{"compound": "fluorinated α-Al2O3(0001), with 15.3 F per nm²", "system": "reaction Al(CH3COO)2* + F* → Al vacancy + AlF(CH3COO)2(g) at a top Al atom (originally bonded to 3 O and 3 F), 1.37 nm² cell", "method": "RPBE//r2SCAN+rVV10", "remark": "not checked against measurements", "desorption energy of the etching product [eV]": 0.16}
{"compound": "(001) surface of SnF4", "system": "reaction Sn(CF3COO)4* → Sn vacancy + Sn(CF3COO)4(g) at a top Sn atom (originally bonded to 6 F), in-plane supercell area: 1.65 nm2", "method": "rev-vdW-DF2//r2SCAN+rVV10", "remark": "not checked against measurements; a state may be metastable", "desorption energy of the etching product [eV]": 2.17}
{"compound": "amorphous SiO2 (1.4 free OH per nm²)", "system": "reaction Si(CF3COO)4* + 4 H* (on O) → Si vacancy holding 4 H + Si(CF3COO)4(g) at a top Si atom (originally bonded to 4 O), in-plane supercell area: 1.45 nm2", "method": "HSE06-D3(BJ)//r2SCAN+rVV10", "remark": "not checked against measurements; a state is an ion pair, not a neutral adsorbed molecule; a state may be metastable; another Si also takes a fifth neighbour, which the equation doesn't show; crowded by its periodic images; one patch of a glass that a learned potential made; the site is in a strained three-membered ring; the surface is metastable, as it has a lower form", "desorption energy of the etching product [eV]": 1.89}
{"compound": "(010) surface of YF3", "system": "reaction Y(Me2amd)3* → Y vacancy + Y(Me2amd)3(g) (Me2amd = N,N'-dimethylacetamidinate) at a top Y atom (originally bonded to 8 F), in-plane supercell area: 1.66 nm2", "method": "rev-vdW-DF2//r2SCAN+rVV10", "remark": "not checked against measurements; a state may be metastable", "desorption energy of the etching product [eV]": 2.86}